Simulation summary

Formula	Space group	Theory	Bulk modulus [GPa]	lab value
TaNiCuAl	F-43m	WC	195	-
In₄NP₂Bi	Pmm2	PET-OMAD-S (machine-learned potential)	64	-
Cr₄Ti₄CN₃	I4mm	MACE-MPA-0 (machine-learned potential)	229	-
ScLaSi	I4/mmm	DFT (PBEsol)	64	-
ordered Si₀.₅Ge₀.₅S₂	I4₁/a	HSE06+D3(BJ)	38	-
Li₂SrGeS₂Se₂	C2	PET-OMat-S (machine-learned potential)	36	-
Al₂InN₃	Cmc2₁	DFT (PBEsol)	179	-
CaLaIn4	Imm2	DFT (PBEsol)	52	-
SnZrHf₂Se₈	P3m1	PET-OMat-S+D3(BJ) (machine-learned potential)	39	-
RuRhTa₂	P4/mmm	HSE06 hybrid DFT	265	-
SrCaWMoO8	I-4	DFT (PBEsol)	76	-
galena (lead sulfide)	Fm3̄m	r2SCAN meta-GGA	58	bulk modulus 52.9 GPa